Compound	Space group	Case	Functional	Result
Ir8O	P-3m1, #164	-	DFT-r2SCAN	net magnetization 0.00 μB/atom
La3N2F2	R-3m, #166	-	r2SCAN+D4	ρ_calc 6.39 g/cm3; signed distance to the hull of all other phases (positive above) 75 meV/atom; Fermi-level density of states 0.18 per eV per atom
Ni9Pd2B10	Pm-3m, #221	-	DFT-r2SCAN	average volume per atom 9.1 A^3/atom
Cu5MoRe3Te16	P-42m, #111	-	DFT-r2SCAN	ρ_calc 6.41 g/cm3; energy of cohesion 3.30 eV atom⁻¹; Fermi-level density of states 0.19 per eV per atom
CuAlTeS	Cc, #9	H_i center	r2SCAN, against HSE06's band edges	donor ionization energy 1.68 eV; depth of the defect's deepest level from the nearer band edge 0.91 eV; acceptor transition level relative to the valence band maximum 0.91 eV; formation energy of H_i⁺ at the VBM 1.06 eV
K2HgO2	I4/mmm	-	r2SCAN+D4	G 16 GPa; elastic modulus (E) 42 GPa
HfTa3N6	P21/m, #11	-	DFT-r2SCAN	ΔHf -1.38 eV atom⁻¹
W3TeS5	P321	elements: metals	r2SCAN+rVV10	lowest antisite pair formation energy 9.31 eV
ZnInAl2AsSe4	P1	-	QSGW with the vertex	quasiparticle band gap from QSGW including vertex corrections 3.11 eV; Eg^dir (QSGW + vertex) 3.11 eV
GaAl3O6	R3, #146	(01-12) slab	r2SCAN+rVV10	specific surface energy 2.08 J m⁻²
(COS)(PF5)7	P3m1	-	r2SCAN+rVV10	EST (hole) 0.45 eV; depth of the hole polaron level 1.09 eV
Nb3Si2	P4/mbm, #127	-	DFT-r2SCAN	ΔHf -0.70 eV atom⁻¹